Calculated properties

spinel Yb2CdS4 | HSE06+D3 | site-resolved spin magnetic moment of Yb: 0.98 Bohr magnetons